Calculated properties

crystal & symmetry & case & method & remark & E_surf [J/m²] \\
\hline
SrPd2Ga & P6_3/mmc, #194 & (10-10)-oriented surface, 3.8 Å thick & SOGGA & doubtful: it includes the strain energy of another functional's geometry & 1.4 \\
RhCu4Zn5 & P4/mmm & (110) surface, 8.3 Å film & r2SCAN+SOC & doubtful: it includes the strain energy of another functional's geometry & 1.4 \\
Zr2Ge & P4/nmm, #129 & (100)-oriented surface, 9.8 Å thick & r2SCAN+rVV10 & doubtful: it includes the strain energy of another functional's geometry & 2.1 \\
SnGe4Te5 & Cm & (010) surface, 6.3 Å film & rVV10 & doubtful: it includes the strain energy of another functional's geometry & 0.5 \\
Sc4AsS3 & I4/mmm, #139 & (100)-oriented surface, 7.8 Å thick & r2SCAN meta-GGA & - & 0.6 \\
Mo3N2 & R-3m & (10-11) surface, 9.8 Å film & HSE12s & doubtful: it includes the strain energy of another functional's geometry & 2.9 \\
RhPt8Pd2 & C2/m, #12 & (100)-oriented surface, 13.6 Å thick & HSE06 hybrid DFT & doubtful: it includes the strain energy of another functional's geometry & 1.8 \\
CrMo2CN2 & P-6m2, #187 & (11-20)-oriented surface, 7.0 Å thick & BLYP & doubtful: it includes the strain energy of another functional's geometry & 2.0 \\
Rb3CoH6 & Fm-3m, #225 & (110)-oriented surface, 8.9 Å thick & MACE-MPA-0 (machine-learned potential) & - & 0.3 \\
BaAu2GaGe & P4/nmm, #129 & (100)-oriented surface, 9.2 Å thick & r2SCAN+SOC & - & 0.8 \\
VCr & Imma & (110) surface, 5.8 Å film & PET-OMat-S (machine-learned potential) & - & 3.1 \\
Y5PtZn4 & P4/mmm, #123 & (110)-oriented surface, 10.0 Å thick & DFT-LDA & doubtful: it includes the strain energy of another functional's geometry & 1.4 \\
SrCuO6I & P312, #149 & (11-20)-oriented surface, 7.7 Å thick & r2SCAN meta-GGA & - & 1.2 \\
Ni3Sn2 & R-3m, #166 & (10-11)-oriented surface, 13.2 Å thick & DFT (PBEsol) & - & 1.3 \\
CoCu & R-3m, #166 & (10-11)-oriented surface, 6.4 Å thick & HISS & doubtful: it includes the strain energy of another functional's geometry & 1.5 \\
NiCu & R-3m & (10-11) surface, 6.4 Å film & DFT (PBEsol) & - & 2.2 \\